Compound	Space group	Case	Functional	Remark	Result
m-ZrO2	-	Ca_{Zr}–Ti_{Zr} center, charge -1, spin 1/2, about C1 symmetry, nucleus: Ti with 6 O at 1.84 to 2.15 Å, part of the defect, 2.83 Å from the atom with the most spin	PBEsol on HSE06 geometries	transition-metal guests' couplings missed their lab check; this charge is never the stable one	isotropic ⁴⁷Ti hyperfine coupling a 1.64 MHz; axial ⁴⁷Ti hyperfine coupling b (A∥ = a + 2b) -0.22 MHz
clean RuAl(110)	-	ordered monolayer of the thiol C8H18S (R-SH → RS* + ½ H2, R = octyl), 3.19 × 10¹⁴ molecules/cm², 2 per cell	r²SCAN+rVV10 on rev-vdW-DF2 geometries	not checked against measurements; r2SCAN+rVV10's magnetism here may be an artefact	reaction energy per molecule (from the uncoated surface and the gas, negative if favourable) -2.88 eV; work function of the uncoated surface 4.82 eV
surface reaction cyclo[C(CH3)CH2CH2CH2CH](ads) → cyclo[C(CH3)CH2CH2CHCH](ads) + H(ads) on HfN(100) with mixed Hf/N termination	-	-	harmonic transition-state theory on r²SCAN+rVV10//rev-vdW-DF2	the same calculation in rev-vdW-DF2 missed its lab check on barriers	log10 of the forward rate constant in s⁻¹ (200 °C) 4.5; log10 of the forward rate constant in s⁻¹ (300 °C) 6.0; log10 of the forward rate constant in s⁻¹ (400 °C) 7.1; log10 of the backward rate constant in s⁻¹ (300 °C, per site at unit coverages) 2.6; log10 of the reaction probability per collision from the gas (300 °C) 0.0
amorphous In-Ga-Zn oxide (In:Ga:Zn = 1:4:1)	-	Ga atom (bonded to 4 O; 3.92 Å from the defect) at interstitial H (charge -1; as a hydroxyl; nearest metals Ga at 2.4 Å, In at 2.7 Å, Ga at 3.0 Å, Ga at 3.3 Å and Ga at 3.4 Å)	HSE06 on r²SCAN geometries	such values missed their lab check; a learned potential made the glass; metals trap two of the electrons, and in HSE06 such forms are almost never as stable as charge +1; includes a lasting rearrangement of the glass	quadrupole coupling C_Q of ⁷¹Ga 15.5 MHz
amorphous InZnO_x (In/Zn = 2/1)	-	In atom (bonded to 5 O; 2.94 Å from the defect) at interstitial H (charge -1; as H on metal; nearest metals Zn at 1.6 Å, Zn at 1.8 Å, Zn at 2.9 Å, In at 2.9 Å and In at 3.1 Å)	r²SCAN	such values missed their lab check, which had only other elements; a learned potential made the glass; usually not the lowest form at this charge	quadrupole coupling C_Q of ¹¹⁵In 135 MHz; field-gradient asymmetry η 0.77
Hf(NEtMe)4 adsorbed on fluorinated β-Ga2O3(010), with 2.9 terminal F and 8.7 bridging F per nm²	-	non-dissociative adsorption, θ = 0.49 nm⁻²	rev-vdW-DF2//r²SCAN+rVV10	not checked against measurements; the surface is metastable, as it has a lower form; a bond of the surface opens	adsorption energy (negative if bound) -3.16 eV
MoSi2	I4/mmm	Ir migration by the vacancy mechanism, on Mo's site, paired with a vacancy of Mo	r²SCAN	-	Bader charge of Ir (in the lowest state) -1.39 e; magnetic moment of Ir (in the lowest state) 0 μB; relaxation volume (in the lowest state) -4.1 Å³; shortest Ir-Si distance (in the lowest state) 2.61 Å; shortest Ir-Mo distance (in the lowest state) 3.16 Å
silicon (100)-(2×1) surface with one OH group and one hydrogen atom per dimer and the groups lined up on one side of the row	-	band of the O-H stretch of OH bonded to Si (one mode per cell) at the reacting site before the step O-H* + O-MoO2Cl* → (O)2MoO2* + HCl (earlier: MoO2Cl2 binds at O-H and loses Cl as HCl), in-plane cell area of 1.2 nm²	GGA-PBEsol	not checked against measurements; another conformer than in r2SCAN+rVV10; rough, from few k-points	infrared intensity (per cell, summed over both in-plane directions) 54 km/mol
CdTe (F-43m) with P on 1.56% of the Te sites (2.3×10²⁰ cm⁻³)	-	periodic array of neutral dopants, at the undoped r2SCAN+rVV10 lattice, no spin-orbit coupling	r²SCAN	the same calculation in HSE06 missed its lab check	theoretical change in the band gap (undoped host with as many holes in jellium) 0.007 eV; rise of the absorption edge (undoped host with as many holes in jellium) 0.168 eV; optical effective mass (undoped host with as many holes in jellium) 0.601 m_e; unscreened plasma energy (undoped host with as many holes in jellium) 0.720 eV
ordered Hf0.5Zr0.5O2	P-1	Rh_{Hf} center, atomically ordered alloy	r²SCAN	-	distance from the Rh atom to its nearest neighbour, O (charge +2) 1.87 Å; displacement of the Rh atom from the lattice site (charge +2) 0.24 Å; distance from the Rh atom to its nearest neighbour, O (charge -1) 1.99 Å; displacement of the Rh atom from the lattice site (charge -1) 0.29 Å; distance from the Rh atom to its nearest neighbour, O (charge -3) 1.99 Å; displacement of the Rh atom from the lattice site (charge -3) 0.89 Å
ZrSiO4	I41/amd	F_{O}–V_{Si} center, charge -3, atom: Zr with 7 O at 1.99 to 2.42 Å and 1 F at 2.23 Å, 2.2 Å from the defect	r²SCAN	-	Bader charge of Zr (ground state) 2.74 e; change in the Bader charge of Zr (from the perfect crystal) -0.01 e
β-Si3N4(10-10) slab terminated by 4.5 NH2 and 4.5 NH per square nanometer of surface	-	C atom (bonded to 3 H and In; C-In 2.19 Å) of intact adsorbed InMe3, 0.76 nm⁻² coverage	HSE06 ΔSCF on r²SCAN+rVV10 geometries	its lab check passed, but had no case like this	core-level C 1s binding energy (from the vacuum level of the adsorbate-free surface, calibrated to one measured line) 287.54 eV